First-principles data

Calculations on the reaction Si-C + HCl → Si-Cl + H-C of one molecule with one Si-C bond in amorphous hydrogenated silicon carbide (a-SiC:H) containing 42 at.% hydrogen (Si40C44H60 model) (one representative 1.88 Å Si–C bond, attacked Si bonded to 4 C, leaving C bonded to 2 H and 2 Si at 107°, 108° and 111° to the bond, product state) with r²SCAN+rVV10 (remark: the glass is a bond-switching model) yield a distance from the attacked Si to the leaving C of 3.39 Å, a distance from the attacked Si to the molecule's Cl of 2.09 Å, a distance from the molecule's Cl to the transferred H of 2.63 Å and a distance from the leaving C to the transferred H of 1.08 Å. Calculations on the reaction Si-C + HCl → Si-Cl + H-C of one molecule with one Si-C bond in amorphous SiOCN with 11 at.% H (Si40O40N18C10H14 model) (at one 1.88 Å bond picked as typical, with the attacked Si bonded to 2 O, 1 N and 1 C, and the leaving C to 4 Si at angles of 105°, 111° and 122° to the bond, with the molecule beside it, before it reacts) with r²SCAN+rVV10 (remark: the glass is a bond-switching model) yield a distance from the attacked Si to the leaving C of 1.88 Å, a distance from the attacked Si to the molecule's Cl of 5.42 Å, a distance from the molecule's Cl to the transferred H of 1.32 Å and a distance from the leaving C to the transferred H of 5.90 Å.